First-principles data

Q: What does ωB97M-V/C-PCM//B3LYP-D4 give for aqueous-phase scission of the indium–nitrogen bond in InCl2(H2O)-NH2 (a molecular model for InN) by the OH⁻ ion (extra explicit H2O: 3, etchant: 1 mol/L, reaction type: hydrolysis) (remark: this method missed its lab check; the change with temperature is unreliable; the metal has fewer neighbors than in many solids, so may react far more easily than its film; the metal may hold too few waters; ωB97M-V's barriers on metals are below measured ones)?
A: The log10(k_Eyring/s⁻¹) per bond at 80 °C with 1 mol/L etchant is 6.3.

Task: estimate the r2SCAN-D4/SMD//B3LYP-D4 result for the aqueous cleavage of the Si-Si bond of Si(OSiH3)(SiH3)(OH)-SiH3 (a cluster model of silicon with oxygen) by HF (plus 3 explicit H2O, etchant conc. 1 M, proceeding associatively) (remark: this method missed its lab check; the change with temperature is unreliable).
Answer: log10(k_Eyring/s⁻¹) per bond at 80 °C with 1 mol/L etchant 0.7

Q: What does r2SCAN-D4/SMD//B3LYP-D4 give for HCl-mediated Si–N bond cleavage in the Si(NHSiH3)2(OH)-NHSiH3 cluster model of SiN_x in water (associative route in 1 M pre-associated etchant with 3 extra explicit solvent waters) (remark: this method missed its lab check; the change with temperature is unreliable; ωB97M-V's Si-N barriers are far below those from measured etch rates)?
A: The log10 of the pseudo-first-order Eyring rate constant per bond in s⁻¹ at 80 °C and 1 mol/L preassociated etchant is 3.8.

Q: What does r2SCAN-D4/SMD//B3LYP-D4 give for the aqueous cleavage of the Si-N bond of Si(NH2)2(OH)-NHSiH3 (a cluster model of silicon nitride) by H2SO4 (3 further explicit waters, etchant at 1 mol/L, its parts already together, associative path) (remark: this method missed its lab check; the change with temperature is unreliable; probably overstates the barrier, as another protonated group would leave first; ωB97M-V's Si-N barriers are far below those from measured etch rates)?
A: The log10 of the pseudo-first-order Eyring rate constant per bond in s⁻¹ at 80 °C and 1 mol/L preassociated etchant is 6.7 and the log10 of the pseudo-first-order Eyring rate constant per bond in s⁻¹ at 160 °C and 1 mol/L preassociated etchant is 7.8.

Q: What does ωB97M-V/C-PCM//B3LYP-D4 give for the aqueous cleavage of the Si-F bond of Si(SiH3)3-F (a cluster model of silicon after a halogen's etch) by HO2⁻ (keeping its O-O bond) (3 further explicit waters, etchant at 1 mol/L, associative path) (remark: this method missed its lab check; the change with temperature is unreliable)?
A: The log10(k_Eyring/s⁻¹) per bond at 80 °C with 1 mol/L etchant is 5.8.

Q: What does LC-ωPBE-D3(BJ)/SMD//B3LYP-D4 give for Si-H cleavage by H2O(l) in SiH(SiH3)2-H (cluster model for Si) (1 further explicit water, in pure water, direct path with no adduct) (remark: this method missed its lab check; the change with temperature is unreliable)?
A: The decadic logarithm of the Eyring–Polanyi rate per bond in s⁻¹ at 80 °C in neat water is -13.2 and the decadic logarithm of the Eyring–Polanyi rate per bond in s⁻¹ at 160 °C in neat water is -9.8.

Q: What does r2SCAN-D4/SMD//B3LYP-D4 give for silicon–oxygen bond rupture by HF2⁻ together with NH4⁺ in water for the Si(CH3)3–OSiH3 cluster representing a low-k organosilicate (1 M pre-complexed etchant, +3 explicit H2O, direct reaction, no adduct formed) (remark: this method missed its lab check; the change with temperature is unreliable)?
A: The log10 of the pseudo-first-order Eyring rate constant per bond in s⁻¹ at 80 °C and 1 mol/L preassociated etchant is 0.2.

Task: estimate the PBE0-D3(BJ)/SMD//B3LYP-D4 result for the aqueous cleavage of the Si-O bond of Si((CH2)3NH2)(OH)2-OSiH3 (a cluster model of a low-k film or a silane's monolayer) by HF2⁻ (plus 3 explicit H2O, etchant conc. 1 M, proceeding associatively) (remark: this method missed its lab check; the change with temperature is unreliable).
Answer: log10(k_Eyring/s⁻¹) per bond at 80 °C with 1 mol/L etchant 4.1

Task: estimate the LC-ωPBE-D3(BJ)/SMD//B3LYP-D4 result for the aqueous reaction Si(NH2)2(OH)-NH2 + HF2⁻ (Si–N scission, SiN_x cluster model) (plus 3 explicit H2O, etchant conc. 1 M, proceeding associatively) (remark: this method missed its lab check; the change with temperature is unreliable; ωB97M-V's Si-N barriers are far below those from measured etch rates).
Answer: log10(k_Eyring/s⁻¹) per bond at 80 °C with 1 mol/L etchant 6.1

Task: estimate the ωB97M-V/C-PCM//B3LYP-D4 result for the aqueous cleavage of the Si-Ge bond of Si(OSiH3)3-GeH3 (a cluster model of SiGe under its native oxide) by F⁻ (3 further explicit waters, etchant at 1 mol/L, associative path) (remark: this method missed its lab check; the change with temperature is unreliable; rough, as its top isn't a saddle; ωB97M-V's barriers for Ge and SiGe are far above those from measured etch rates).
Answer: log10(k_Eyring/s⁻¹) per bond at 80 °C with 1 mol/L etchant 3.7

Task: estimate the ωB97M-V/C-PCM//B3LYP-D4 result for the cleavage of the Ge–S bond by H3PO4 in water for the GeH2(OH)-SGeH3 cluster model of GeS2 (3 more waters included explicitly, 1 mol dm⁻³ etchant, proceeds directly with no adduct) (remark: this method missed its lab check; the change with temperature is unreliable).
Answer: log10(k_Eyring/s⁻¹) per bond at 80 °C with 1 mol/L etchant -1.0 and log10(k_Eyring/s⁻¹) per bond at 160 °C with 1 mol/L etchant -0.3

Q: What does PBE0-D3(BJ)/SMD//B3LYP-D4 give for the breaking of the silicon-silicon bond in SiH2(OH)-SiH3 (a molecular model of silicon) by the OH⁻ ion in water (plus 3 explicit H2O, etchant conc. 1 M, proceeding associatively) (remark: this method missed its lab check; the change with temperature is unreliable)?
A: The log10(k_Eyring/s⁻¹) per bond at 80 °C with 1 mol/L etchant is 4.8.

Task: estimate the ωB97M-V/C-PCM//B3LYP-D4 result for the aqueous cleavage of the Si-O bond of SiF2-O in the ring SiF2O(SiH2O)2 (a cluster model of strained SiO2) by water (associative reaction in pure water with 3 more waters included explicitly) (remark: this method missed its lab check; the change with temperature is unreliable).
Answer: decadic logarithm of the Eyring–Polanyi rate per bond in s⁻¹ at 80 °C in neat water 4.8 and decadic logarithm of the Eyring–Polanyi rate per bond in s⁻¹ at 160 °C in neat water 4.8

Task: estimate the r2SCAN-D4/SMD//B3LYP-D4 result for the cleavage of the Zr–O bond by HF in water for the ZrF3-OZr(OH)3 cluster model of ZrO2 (3 additional explicit water molecules, 1 M etchant, pathway in which the metal first binds the incoming group) (remark: this method missed its lab check; the change with temperature is unreliable; another path, with a much lower barrier, may be taken instead; the metal has fewer neighbors than in many solids, so may react far more easily than its film; the metal may hold too few waters; ωB97M-V's barriers on metals are below measured ones; forms with a further bridge, which can be much lower, were left out).
Answer: log10(k_Eyring/s⁻¹) per bond at 80 °C with 1 mol/L etchant 5.2

Q: What does LC-ωPBE-D3(BJ)/SMD//B3LYP-D4 give for the Si–F bond-breaking reaction in water between NH3 and the Si(SiH3)3–F cluster model of halogen-etched Si (plus 3 explicit H2O, etchant conc. 1 M, proceeding associatively) (remark: this method missed its lab check; the change with temperature is unreliable)?
A: The log10(k_Eyring/s⁻¹) per bond at 80 °C with 1 mol/L etchant is 0.4.

Task: estimate the r2SCAN-D4/SMD//B3LYP-D4 result for the aqueous cleavage of the Si-O bond of Si(OSi(OH)3)2F-OSi(OH)3 (a cluster model of SiO2) by HF2⁻ (plus 3 explicit H2O, etchant conc. 1 M, proceeding associatively) (remark: this method missed its lab check; the change with temperature is unreliable).
Answer: log10(k_Eyring/s⁻¹) per bond at 80 °C with 1 mol/L etchant 5.4

Q: What does PBE0-D3(BJ)/SMD//B3LYP-D4 give for the breaking of the In-O bond in a cluster model of In2O3, InF2(H2O)-OIn(OH)2(H2O), by HF with H3O⁺ participation in the aqueous phase (microsolvated by 3 additional H2O, c(preassociated etchant) = 1 mol/L, entering ligand first adds to the metal center) (remark: this method missed its lab check; the change with temperature is unreliable; rough, as its top isn't a saddle; the metal has fewer neighbors than in many solids, so may react far more easily than its film; the metal may hold too few waters; ωB97M-V's barriers on metals are below measured ones; forms with a further bridge, which can be much lower, were left out)?
A: The log10 of the pseudo-first-order Eyring rate constant per bond in s⁻¹ at 80 °C and 1 mol/L preassociated etchant is 5.6.

Task: estimate the ωB97M-V/C-PCM//B3LYP-D4 result for the aqueous cleavage of the Si-O bond of Si(SiH3)3-OH (a cluster model of silicon) by HF2⁻ (plus 3 explicit H2O, etchant conc. 1 M, proceeding associatively) (remark: this method missed its lab check; the change with temperature is unreliable).
Answer: log10(k_Eyring/s⁻¹) per bond at 80 °C with 1 mol/L etchant 3.3

Q: What does PBE0-D3(BJ)/SMD//B3LYP-D4 give for the NbO(OH)2-NHNbO(OH)2 + HF/H3O⁺ reaction (aq, Nb–N cleavage, cluster model of oxidized Nb nitride surface) (microsolvated by 3 additional H2O, c(preassociated etchant) = 1 mol/L, entering ligand first adds to the metal center) (remark: this method missed its lab check; the change with temperature is unreliable; the metal has fewer neighbors than in many solids, so may react far more easily than its film; the metal may hold too few waters; ωB97M-V's barriers on metals are below measured ones; forms with a further bridge, which can be much lower, were left out)?
A: The log10 of the pseudo-first-order Eyring rate constant per bond in s⁻¹ at 80 °C and 1 mol/L preassociated etchant is 6.9.

Q: What does r2SCAN-D4/SMD//B3LYP-D4 give for the aqueous cleavage of the Si-O bond of Si(OSi(OH)3)2(OH)-OSi(OH)3 (a cluster model of SiO2) by water (associative reaction in pure water with 3 more waters included explicitly) (remark: this method missed its lab check; the change with temperature is unreliable)?
A: The decadic logarithm of the Eyring–Polanyi rate per bond in s⁻¹ at 80 °C in neat water is 0.9 and the decadic logarithm of the Eyring–Polanyi rate per bond in s⁻¹ at 160 °C in neat water is 1.1.

Q: What does ωB97M-V/C-PCM//B3LYP-D4 give for Ga–N bond rupture by aqueous H3PO4 attack on the [Ga(OH)3–NH2]⁻ cluster used to model GaN in alkali (3 additional explicit water molecules, 1 M etchant, pathway in which the metal first binds the incoming group) (remark: this method missed its lab check; the change with temperature is unreliable; the metal has fewer neighbors than in many solids, so may react far more easily than its film; the metal may hold too few waters; ωB97M-V's barriers on metals are below measured ones)?
A: The log10(k_Eyring/s⁻¹) per bond at 80 °C with 1 mol/L etchant is 9.6 and the log10(k_Eyring/s⁻¹) per bond at 160 °C with 1 mol/L etchant is 10.2.

Q: What does PBE0-D3(BJ)/SMD//B3LYP-D4 give for aqueous-phase rupture of the Ge–Si linkage in Ge(SiH3)(OH)2-SiH3, a cluster mimicking SiGe, by a pair of HF molecules (1 M pre-complexed etchant, +3 explicit H2O, direct reaction, no adduct formed) (remark: this method missed its lab check; the change with temperature is unreliable; ωB97M-V's barriers for Ge and SiGe are far above those from measured etch rates)?
A: The log10 of the pseudo-first-order Eyring rate constant per bond in s⁻¹ at 80 °C and 1 mol/L preassociated etchant is -10.8.

Q: What does DLPNO-CCSD(T)/CBS//B3LYP-D4 plus ωB97M-V/SMD solvation give for H3O⁺-assisted hydrolytic Si–C bond rupture in aqueous medium (Si(OH)3-CH2SiH3 cluster for SiC or SiCO) (1 further explicit water, etchant at 1 mol/L, dissociative path) (remark: this method missed its lab check; the change with temperature is unreliable; with so few waters the separated reactants lie too high, so the etchant seems too reactive)?
A: The log10(k_Eyring/s⁻¹) per bond at 80 °C with 1 mol/L etchant is -11.6 and the log10(k_Eyring/s⁻¹) per bond at 160 °C with 1 mol/L etchant is -8.5.

Task: estimate the PBE0-D3(BJ)/SMD//B3LYP-D4 result for the aqueous cleavage of the Sn-O bond of Sn(CH3)(OH)2-OSn(OH)2CH3 (a cluster model of a tin-oxo resist) by two HF (3 further explicit waters, etchant at 1 mol/L, its parts already together, a path on which the metal first binds the new group) (remark: this method missed its lab check; the change with temperature is unreliable; the metal has fewer neighbors than in many solids, so may react far more easily than its film; the metal may hold too few waters; ωB97M-V's barriers on metals are below measured ones; forms with a further bridge, which can be much lower, were left out).
Answer: log10 of the pseudo-first-order Eyring rate constant per bond in s⁻¹ at 80 °C and 1 mol/L preassociated etchant 8.2

Q: What does r2SCAN-D4/SMD//B3LYP-D4 give for Si-Si bond hydrolysis (Si cluster model: Si(SiH3)F2-SiH3, assisting ion: F⁻, solvent: water) (plus 3 explicit H2O, etchant conc. 1 M, proceeding associatively) (remark: this method missed its lab check; the change with temperature is unreliable)?
A: The log10(k_Eyring/s⁻¹) per bond at 80 °C with 1 mol/L etchant is 3.4.

Q: What does PBE0-D3(BJ)/SMD//B3LYP-D4 give for the aqueous reaction of the H2PO4⁻ anion with Zn(OH)(H2O)2-OZn(OH)(H2O)2 (a model cluster for oxides of In, Ga, Zn or Sn, including IGZO and ITO) that breaks the Zn-O bond (3 additional explicit water molecules, 1 M etchant, pathway in which the metal first binds the incoming group) (remark: this method missed its lab check; the change with temperature is unreliable; the metal has fewer neighbors than in many solids, so may react far more easily than its film; the metal may hold too few waters; ωB97M-V's barriers on metals are below measured ones; forms with a further bridge, which can be much lower, were left out)?
A: The log10(k_Eyring/s⁻¹) per bond at 80 °C with 1 mol/L etchant is 8.9 and the log10(k_Eyring/s⁻¹) per bond at 160 °C with 1 mol/L etchant is 9.8.

Q: What does ωB97M-V/C-PCM//B3LYP-D4 give for the aqueous cleavage of the Si-N bond of Si(NHSiH3)3-NH2 (a cluster model of silicon nitride) by water (helped by H3PO4) (3 further explicit waters, etchant at 1 mol/L, associative path) (remark: this method missed its lab check; the change with temperature is unreliable; ωB97M-V's Si-N barriers are far below those from measured etch rates)?
A: The log10(k_Eyring/s⁻¹) per bond at 80 °C with 1 mol/L etchant is 5.4 and the log10(k_Eyring/s⁻¹) per bond at 160 °C with 1 mol/L etchant is 4.7.

Q: What does ωB97M-V/C-PCM//B3LYP-D4 give for the aqueous oxidation of the Si-As bond of Si(OH)3-AsH2 (a cluster model of arsenic-doped silicon) by H2O2 (3 extra explicit H2O, [etchant] = 1 M, multistep oxidation pathway) (remark: this method missed its lab check; the change with temperature is unreliable)?
A: The log10(k_Eyring/s⁻¹) per bond at 80 °C with 1 mol/L etchant is -2.3.

Q: What does ωB97M-V/C-PCM//B3LYP-D4 give for hydrolytic Si–N scission mediated by aqueous HF in a Si(NHSiH3)2F-NHSiH3 cluster representing silicon nitride (plus 3 explicit H2O, etchant conc. 1 M, proceeding associatively) (remark: this method missed its lab check; the change with temperature is unreliable; ωB97M-V's Si-N barriers are far below those from measured etch rates)?
A: The log10(k_Eyring/s⁻¹) per bond at 80 °C with 1 mol/L etchant is 0.9.

Task: estimate the ωB97M-V/C-PCM//B3LYP-D4 result for aqueous-phase Ge–F scission of Ge(OH)3-F by HCl (associative route in 1 M pre-associated etchant with 3 extra explicit solvent waters) (remark: this method missed its lab check; the change with temperature is unreliable).
Answer: log10 of the pseudo-first-order Eyring rate constant per bond in s⁻¹ at 80 °C and 1 mol/L preassociated etchant 7.0

Q: What does PBE0-D3(BJ)/SMD//B3LYP-D4 give for the aqueous cleavage of the Si-Ge bond of SiH(GeH3)(OH)-GeH3 (a cluster model of SiGe) by OH⁻ (3 further explicit waters, etchant at 1 mol/L, associative path) (remark: this method missed its lab check; the change with temperature is unreliable; ωB97M-V's barriers for Ge and SiGe are far above those from measured etch rates)?
A: The log10(k_Eyring/s⁻¹) per bond at 80 °C with 1 mol/L etchant is 3.9.

Q: What does ωB97M-V/C-PCM//B3LYP-D4 give for the aqueous reaction of the OH⁻ anion with Zn(OH)(H2O)2-OGa(OH)2(H2O) (a model cluster for oxides of In, Ga, Zn or Sn, including IGZO and ITO) that breaks the Zn-O bond (extra explicit H2O: 3, etchant: 1 mol/L, reaction type: hydrolysis) (remark: this method missed its lab check; the change with temperature is unreliable; the metal has fewer neighbors than in many solids, so may react far more easily than its film; the metal may hold too few waters; ωB97M-V's barriers on metals are below measured ones; forms with a further bridge, which can be much lower, were left out)?
A: The log10(k_Eyring/s⁻¹) per bond at 80 °C with 1 mol/L etchant is 9.2.